## Nb3Au [Pm-3n, No. 223], ε_biax = +3% in the (111) plane
WC results
lowest optical phonon at the zone centre (negative if imaginary): 76.88 cm⁻¹

## silver aluminium telluride [I-42d, No. 122]
r2SCAN results
lowest optical phonon at the zone centre (negative if imaginary): 32.16 cm⁻¹
mean lattice thermal conductivity at 300 K: 1.824 W/(m K)
lattice thermal conductivity across the c axis at 300 K: 1.872 W/(m K)
lattice thermal conductivity along the c axis at 300 K: 1.727 W/(m K)
mean lattice thermal conductivity at 300 K with a single isotope of each element: 1.831 W/(m K)

## ordered Ga0.6In0.4P0.8Sb0.2 [Imm2, No. 44], in the Ga3In2As4Sb lattice
r2SCAN results
lowest optical phonon at the zone centre (negative if imaginary): 46.14 cm⁻¹

## AlIn3N2PAs [P1, No. 1], uniaxial strain ∥ [001]: -2%
r2SCAN results
lowest optical phonon at the zone centre (negative if imaginary): 82.13 cm⁻¹

## BaPdGe3 [I4mm, No. 107], under 0.5 GPa pressure
PBEsol results
lowest optical phonon at the zone centre (negative if imaginary): 99.36 cm⁻¹

## KCuO [Cmcm, No. 63]
HSE03 results
lowest optical phonon at the zone centre (negative if imaginary): 15.17 cm⁻¹

## BaCoAsO6 [P312, No. 149]
PBEsol results
lowest optical phonon at the zone centre (negative if imaginary): 92.26 cm⁻¹

## KNaRbIrH6 [F-43m, No. 216]
PBEsol results
lowest optical phonon at the zone centre (negative if imaginary): -283.2 cm⁻¹
mean electronic relative permittivity: 3.588
long-wavelength refractive index (mean over directions): 1.894
birefringence (extraordinary less ordinary index): 0.000

## CrB-type niobium monoboride, +4.5% [001]/[010] shear strain
PBEsol results
lowest optical phonon at the zone centre (negative if imaginary): 226.9 cm⁻¹

## ZrZnIn2 [P4/mmm, No. 123]
r2SCAN results
lowest optical phonon at the zone centre (negative if imaginary): 107.7 cm⁻¹

## NaInSe2 [P-3m1]
PBEsol results
lowest optical phonon at the zone centre (negative if imaginary): 99.46 cm⁻¹
mean lattice thermal conductivity at 300 K: 1.941 W/(m K)
lattice thermal conductivity across the c axis at 300 K: 2.305 W/(m K)
lattice thermal conductivity along the c axis at 300 K: 1.212 W/(m K)
mean lattice thermal conductivity at 300 K with a single isotope of each element: 1.950 W/(m K)

## NbPt2S2Se4 [P3m1, No. 156]
rVV10 results
lowest optical phonon at the zone centre (negative if imaginary): 22.61 cm⁻¹

## YTlSSe [P-6m2, No. 187]
PET-MAD-S 1.6 (machine-learned potential) results
lowest optical phonon at the zone centre (negative if imaginary): 31.42 cm⁻¹

## Nb2GaP [R-3m]
BLYP results
lowest optical phonon at the zone centre (negative if imaginary): 141.8 cm⁻¹

## AgHg2GaTe4 [I-42m, No. 121]
PET-OMAD-S+D3(BJ) (machine-learned potential) results
lowest optical phonon at the zone centre (negative if imaginary): 16.56 cm⁻¹

## ordered MoSi0.5Ge1.5 [Amm2, No. 38]
PET-MAD-S 1.6 (machine-learned potential) results
lowest optical phonon at the zone centre (negative if imaginary): 158.1 cm⁻¹